crystal, space group, functional, result
rhombohedral BaSr2Pt9, R-3m, r²SCAN, principal component of the electric field gradient at the barium site 14.2 ×10²¹ V/m²; Ba-site field-gradient asymmetry parameter 0.00; absolute value of the nuclear quadrupole coupling constant of barium 81.1 MHz; highest ν_NQR(Ba) 40.5 MHz; principal component of the electric field gradient at the strontium site 0.90 ×10²¹ V/m²; Sr-site field-gradient asymmetry parameter 0.00
tetragonal Sc8Ti, I4/mmm, r²SCAN, absorption cross section per unit volume of a small sphere in water from 400 to 700 nm 22 μm²/μm³; absorption cross section per unit volume of a small sphere in water from 700 to 1350 nm 7.0 μm²/μm³
monoclinic PdTeS, C2/m, r²SCAN, electronic density of states at the Fermi level N(E_F) 0.32 per eV per atom
rhombohedral Na4Pu3SbS8, R-3m, r²SCAN, principal component of the electric field gradient at the antimony site -3.51 ×10²¹ V/m²; Sb-site field-gradient asymmetry parameter 0.00; absolute value of the nuclear quadrupole coupling constant of antimony 46.1 MHz; highest ν_NQR(Sb) 13.8 MHz
monoclinic Sc3CoGe3, C2/m, r²SCAN, nearest-neighbour bond length d(Co–Ge) 2.31 Å; Ge–Ge nearest-neighbor distance 2.59 Å; nearest-neighbour bond length d(Sc–Ge) 2.73 Å
hexagonal Zr4AuC2As, P-6m2, r²SCAN, imaginary part of the interband dielectric function at 0.5 eV 64; imaginary part of the interband dielectric function at 0.75 eV 47; imaginary part of the interband dielectric function at 1 eV 46; imaginary part of the interband dielectric function at 1.25 eV 29; imaginary part of the interband dielectric function at 1.5 eV 16; imaginary part of the interband dielectric function at 2 eV 6.6
tetragonal SrMg2PtZn, I4mm, r²SCAN, maximum ρλ over the transport axes 16.3 ×10⁻¹⁶ Ω m²
monoclinic Pd6AgAu, C2/m, r²SCAN, average net Bader charge per Pd atom 0.00 e; average net Bader charge per Ag atom 0.15 e; average net Bader charge per Au atom -0.16 e